Calculated properties

RPBE//r2SCAN+rVV10 run on Si0.5Ge0.5(100)-(2×1) surface, each dimer atom capped by one Cl, etch step (*Ge)2(*GeCl)SiCl + Cl(g) → (*Ge)(*GeCl)SiCl2 + *Ge• (Cl• breaking the Si-Ge back bond, from the Si side), at a site where one Si atom starts bonded to Cl at 2.04, Ge at 2.38, Ge at 2.39, Ge at 2.46 Å, 1.22 nm² cell (remark: r2SCAN+rVV10 missed its lab check on barriers; a structure isn't fully relaxed; its electronic state is in doubt; one random arrangement of the alloy; semilocal DFT tends to lower or remove radicals' barriers; the saddle may be that of another motion) finished: activation energy of the reverse reaction = 0.99 eV
r2SCAN+rVV10 run on bare InAs(110), etch step *In + *AsH2 + HF(g) → *In-F + AsH3(g) (HF turning AsH2 into AsH3; once the site has reacted with 2 HF), 1.57 nm² cell (remark: not checked against measurements; a higher saddle may lie on the way; the saddle covers only a later part of the step; the saddle covers only part of the step) finished: reverse barrier from the adsorbed products = 0.03 eV
rev-vdW-DF2//r2SCAN+rVV10 run on fluorinated anatase TiO2(101) surface with terminal and bridging F densities of 5.2 and 5.2 nm⁻², etch step *TiF + *O + HF(g) + H2O(g) → *TiF-F + *O-H + H2O(g), where F is shared with Ti (HF splitting its H-F bond over TiF and O, with H2O as the proton's relay), at a site with one Ti that starts bonded to O at 1.86, O at 1.93, O at 1.93, O at 1.96, O at 2.00 and F at 1.98 Å, 1.16 nm² cell (remark: not checked against measurements; a barrierless path may exist; a higher saddle may lie on the way; the product is barely a minimum; the saddle covers only a later part of the step; the saddle covers only part of the step) finished: reverse barrier from the adsorbed products = 0.00 eV
rev-vdW-DF2//r2SCAN+rVV10 run on chlorinated m-HfO2(-111) with 9.2 Cl/nm², ligand transfer Cl* + Ga(CH3)3 → CH3* + GaCl(CH3)2, which hands CH3 to a top Hf atom (originally bonded to 4 O and 3 Cl), 1.31 nm² cell (remark: r2SCAN+rVV10 missed its lab check on barriers; a far lower form of the product probably exists; a lower path may exist; includes the strain of a crowded layer; the saddle may be that of another motion) finished: reverse barrier from the adsorbed products = 1.06 eV
r2SCAN run on AsGaIn≡As• defect near the interface of Al2O3 on As-ended In0.5Ga0.5As(001), 1.3 Å into the In0.5Ga0.5As from interface 1, the upper As-terminated (001) face of In0.5Ga0.5As against Al2O3, total charge 0, reaction: As-H → bare As + H on a nearby anion (remark: one path at one site in one model; the products have a lower arrangement; not checked against measurements) finished: reverse reaction barrier = 0.23 eV, ΔE_rxn = 1.56 eV
HSE06-D3(BJ)//r2SCAN+rVV10 run on Ge(001)-(2×1):H, reaction Ge2H6(g) + H* → GeH3* + GeH4(g) (exchange with a surface group; the molecule's Ge atom gives one of its own H atoms to the leaving group, and takes the surface's) at a surface Sn atom next to Ge, 2.56 nm² cell (remark: not checked against measurements; a lower path may exist; the path's product lies well above the lowest) finished: reverse barrier from the adsorbed products = 0.73 eV
r2SCAN run on a C dangling bond (backed by three Si, a C adatom over a second-layer C) near the interface of SiO2 on the polar faces of 4H-SiC, 0.5 Å into the amorphous SiO2 from interface 1, the Si face, (0001), of 4H-SiC against SiO2, total charge 0, reaction: among the atoms of C• + H2O, a step that breaks Si-C and O-H and forms C-H (remark: one path at one site in one model; a more direct path may be much lower; not checked against measurements) finished: reverse reaction barrier = 3.30 eV
rev-vdW-DF2//r2SCAN+rVV10 run on monolayer WSe2, etch step O3(g) → O (on 1 Se) + O2 (near the surface, with no covalent bond to it) (O3 breaking its O-O bond), 1.51 nm² cell (remark: not checked against measurements; a spin crossing wasn't calculated; its electronic state is in doubt) finished: activation energy of the reverse reaction = 1.36 eV
r2SCAN+rVV10 run on a Si dangling bond (backed by three C) near the interface of Al2O3 on 4H-SiC(0001), 0.8 Å into the 4H-SiC from interface 1, the Si face, (0001), of 4H-SiC against Al2O3, total charge 0, reaction: Si• + NH3 → Si-NH2 + H (remark: one path at one site in one model; an end point may not be fully relaxed; the climb out of an intermediate well exceeds this barrier; more than one step, with one saddle converged; not checked against measurements) finished: reverse reaction barrier = 1.18 eV
RPBE//r2SCAN+rVV10 run on Si(100)-(2×1) slab fully Cl-capped at the dimers, one Cl per dimer atom, etch step (*O)2(*SiCl)SiCl + Cl(g) → (*O)(*SiCl)SiCl2 + *O• (Cl• breaking the Si-O back bond, from the Si side; O inserted in two of its back bonds), 1.18 nm² cell (remark: r2SCAN+rVV10 missed its lab check on barriers; a lower path may exist; any barrier to the etchant's arrival is left out; its electronic state is in doubt; other bonds change too; semilocal DFT tends to lower or remove radicals' barriers; the saddle covers only a later part of the step; the saddle covers only part of the step) finished: activation energy of the reverse reaction = 1.11 eV
RPBE//r2SCAN+rVV10 run on SiO2(101) (α-cristobalite, 4.9 single silanols/nm²), reaction O-SiHCl2* + OH → O-SiCl2* + H2O (hydrogen abstraction by a radical; following O-H* + SiHCl3 → O-SiHCl2* + HCl; the grafted Si is bonded to one O of the surface), 1.63 nm² cell (remark: not checked against measurements; a higher saddle may lie on the way; depends by tenths of an eV on whether the radical is hydrogen-bonded; depends on whether the radical takes a hydrogen bond; the saddle covers only a later part of the step; the saddle covers only part of the step) finished: reverse barrier from the adsorbed products = 1.09 eV
r2SCAN+rVV10 run on bare Pt(111), reaction AlMe3 → AlMe2* + Me* (dissociative adsorption), 1.07 nm² cell (remark: this method missed its lab check on barriers; a higher saddle may lie on the way; its electronic state is in doubt; other bonds change too; the saddle covers only a later part of the step; the saddle covers only part of the step) finished: activation energy of the reverse reaction = 0.79 eV
HSE06-D3(BJ)//r2SCAN+rVV10 run on GaN(0001) with three Cl for every four top Ga atoms, etch step *GaCl + *N + HF(g) + H2O(g) → *GaCl-F + *N-H + H2O(g), where F is shared with Ga and Ga (HF splitting its H-F bond over GaCl and N, with H2O as the proton's relay), at a site where one N atom starts bonded to Ga at 1.93, Ga at 1.94, Ga at 1.95, Ga at 1.98 Å, 1.05 nm² cell (remark: not checked against measurements; a higher saddle may lie on the way; other bonds change too; the polar slab has an unscreened field; the product isn't quite the equation's; the saddle covers only a later part of the step; the saddle covers only part of the step) finished: reverse barrier from the adsorbed products = 0.88 eV
r2SCAN+rVV10 run on Cl-covered Ta(110) (0.8 Cl atoms per nm² on the terrace), etch step *TaCl + *Cl → TaCl2(g) (the Ta is an adatom, and takes Cl from the terrace), 1.23 nm² cell (remark: not checked against measurements; a higher saddle may lie on the way; the product is barely a minimum) finished: reverse barrier from the adsorbed products = 0.02 eV
HSE06-D3(BJ)//r2SCAN+rVV10 run on Cl-covered Si(001)-2×1, strained by +3.0% in its plane, reaction C (second layer) + Si (top layer) → C (top layer) + Si (second layer) (direct exchange between the top two layers; the two bonded atoms swap places directly, with no adatom or vacancy to help), 2.51 nm² cell (remark: not checked against measurements) finished: reverse reaction barrier, largest minimum-to-saddle-point rise = 1.35 eV
HSE06-D3(BJ)//r2SCAN+rVV10 run on β-phase Si3N4(0001) at coverages of 6.0 NH2 nm⁻² and 6.0 NH nm⁻², reaction Ta-N-H* + TiCl4 → Ta-N-TiCl3* + HCl (next cycle's ligand exchange; following N-H* + TaCl5 → N-TaCl4* + HCl and then N-TaCl4* + NH3 → N-TaCl3(NH2)* + HCl and then N-TaCl3(NH2)* + NH3 → N-TaCl2(NH2)2* + HCl and then N-TaCl2(NH2)2* + NH3 → N-TaCl(NH2)3* + HCl and then N-TaCl(NH2)3* + NH3 → N-Ta(NH2)4* + HCl; the grafted Ta is bonded to one NH of the surface), 1.50 nm² cell (remark: r2SCAN+rVV10 missed its lab check on barriers; a higher saddle may lie on the way; the saddle covers only a later part of the step; the saddle covers only part of the step) finished: reverse barrier from the adsorbed products = 0.06 eV